First-principles data

Q: What does PET-OMat-S (machine-learned potential) give for CuNi₂Co (P4/mmm)?
A: The volume per atom is 11 Å³/atom.

Q: What does MACE-MPA-0 (machine-learned potential) give for BaPdSn (P6₃/mmc)?
A: The volume per atom is 31 Å³/atom.

Q: What does r²SCAN+rVV10 give for YCd₂SbO₆ (R3)?
A: The volume per atom is 13 Å³/atom.

Q: What does LDA give for Pt3Rh (Pm-3m)?
A: The volume per atom is 14 Å³/atom.

Task: estimate the vdW-DF-C09 result for TiHfNbC₃ (Imm2).
Answer: volume per atom 11 Å³/atom

Q: What does AM05 give for half-Heusler ZrIrAs?
A: The volume per atom is 19 Å³/atom.

Q: What does r2SCAN give for Nb₅Si (Cmmm)?
A: The volume per atom is 17 Å³/atom.

Q: What does PET-OMat-S (machine-learned potential) give for antiperovskite Co₃CuN?
A: The volume per atom is 10 Å³/atom.

Q: What does PBEsol give for TiMo7 (P4/mmm) (-2% biaxial strain in the (001) plane)?
A: The volume per atom is 15 Å³/atom.

Task: estimate the r2SCAN result for RbMgAs₃O₆ (R3).
Answer: volume per atom 19 Å³/atom

Task: estimate the r2SCAN result for Ra2SrBr6 (P-62m).
Answer: volume per atom 34 Å³/atom

Task: estimate the r²SCAN+rVV10 result for Ti₄V (I4/m).
Answer: volume per atom 16 Å³/atom